Computed values

Crystal & Space group & Case & Method & Remark & E$_{surf}$ [J m-2] \\
\hline
Pb$_{2}$Ge$_{3}$Te$_{5}$ (10$\bar{1}$7) & R3m & - & r²SCAN+rVV10 & - & 0.39 \\
LiB (10$\bar{1}$0) & P6$_{3}$/mmc & - & r2SCAN & - & 0.68 \\
CsW$_{2}$NO$_{2}$F$_{14}$ (111) & Pa$\bar{3}$ & - & r²SCAN+rVV10 & perhaps lowered by a distortion & 0.17 \\
ReMoSi$_{2}$ (10$\bar{1}$1) & P$\bar{6}$m2 & - & r2SCAN & - & 2.66 \\
Cs2Rb4Mn2O5 & P42/mnm & (110) surface & r²SCAN+U & may be polar & 0.32 \\
NbO$_{2}$ (001) & I4$_{1}$/amd & - & r2SCAN & - & 0.93 \\
AlIn$_{2}$Li$_{3}$Te$_{6}$ (105) & I$\bar{4}$2d & - & r2SCAN & - & 0.38 \\
Ti$_{2}$B$_{2}$C (01$\bar{1}$8) & R$\bar{3}$m & - & r2SCAN & - & 3.07 \\